Computed values

Ag5Ti3Sr (#139) / r2SCAN / density: 6.98 g/cm³ / energy above competing phases: 64 meV/atom / cohesive energy: 3.42 eV/atom / states at Fermi level: 0.57 per eV per atom
CaNaAs (#189) / r2SCAN / bulk modulus: 42 GPa